Simulation summary

AlV2 (I4/mmm, No. 139)
functional: r2SCAN
elastic stiffness constant C13: 103.4 GPa
elastic stiffness constant C33: 249.3 GPa
elastic stiffness constant C44: 124.6 GPa
Hill-averaged Poisson ratio: 0.248
longitudinal sound speed in the polycrystalline material: 7.572 km s⁻¹
polycrystalline shear wave velocity: 4.381 km s⁻¹

AlCu2Ag (P-6m2, No. 187)
functional: PBEsol
elastic stiffness constant C13: 85.53 GPa
elastic stiffness constant C33: 231.5 GPa
elastic stiffness constant C44: 44.72 GPa
Hill-averaged Poisson ratio: 0.325
longitudinal sound speed in the polycrystalline material: 5.028 km s⁻¹
polycrystalline shear wave velocity: 2.562 km s⁻¹

MgCd4Se3Te2 (R3m)
functional: PBEsol
elastic stiffness constant C13: 31.31 GPa
elastic stiffness constant C33: 71.82 GPa
elastic stiffness constant C44: 12.20 GPa
Hill-averaged Poisson ratio: 0.356
longitudinal sound speed in the polycrystalline material: 3.486 km s⁻¹
polycrystalline shear wave velocity: 1.648 km s⁻¹

CdMn2Ge (I4mm, No. 107)
functional: PBEsol
elastic stiffness constant C13: 94.60 GPa
elastic stiffness constant C33: 230.3 GPa
elastic stiffness constant C44: 44.68 GPa
Hill-averaged Poisson ratio: 0.315
longitudinal sound speed in the polycrystalline material: 5.096 km s⁻¹
polycrystalline shear wave velocity: 2.651 km s⁻¹